rhombohedral ZnInGaO₄ (No. 160), La dopant on a Ga site (La_{Ga}) / r2SCAN with HSE06 band edges + a polaron self-interaction correction (remark: such peaks were too low in GaN) / PL peak position for radiative electron capture by the +1 charge state: 1.28 eV
amorphous SiO₂ after drying, with 1.4 free OH/nm² and exposed, strained Si centers, C atom (bonded to 3 H and O) of intact adsorbed Hf(MeCp)2Me(OMe), coverage = 0.69/nm2 / r2SCAN ΔSCF on r2SCAN+rVV10 geometries (remark: not checked against measurements; one small patch, and a learned potential made the glass; the surface is metastable, as it has a lower form) / core-level C 1s binding-energy shift (relative to C bonded to 3 H and O in gaseous Hf(MeCp)2Me(OMe)): 0.19 eV / initial-state part of the C 1s shift (relative to C bonded to 3 H and O in gaseous Hf(MeCp)2Me(OMe)): 0.85 eV / final-state (screening) part of the C 1s shift (relative to C bonded to 3 H and O in gaseous Hf(MeCp)2Me(OMe)): -0.66 eV